Simulation summary

Task: estimate the DFT-r2SCAN result for LiPaGeS4 (Imma).
Answer: splitting of the top two valence bands 0.02 eV

Task: estimate the r2SCAN+rVV10 result for KNa$_{2}$Ag$_{2}$Br$_{5}$ (C2/m, #12).
Answer: splitting of the top two valence bands 0.00 eV

Q: What does DFT-r2SCAN give for silver hexafluorotitanate (P4$_{2}$/mnm, #136)?
A: The splitting of the top two valence bands is 0.00 eV.

Q: What does r2SCAN+rVV10 give for C$_{6}$H$_{4}$BO$_{2}$Br (C2/c, #15)?
A: The splitting of the top two valence bands is 0.63 eV.

Q: What does r2SCAN+rVV10 give for Cs$_{3}$NdAc$_{2}$Se$_{6}$ (C2/m, #12)?
A: The splitting of the top two valence bands is 0.00 eV.

Task: estimate the r2SCAN+rVV10 result for Cs2NaCl3 (Cmcm).
Answer: splitting of the top two valence bands 0.00 eV

Task: estimate the DFT-r2SCAN result for Ca2CuZn2As3 (P63/mmc).
Answer: splitting of the top two valence bands 0.00 eV

Task: estimate the r2SCAN+rVV10 result for TlPb$_{2}$YBr$_{8}$ (P2/m, #10).
Answer: splitting of the top two valence bands 0.39 eV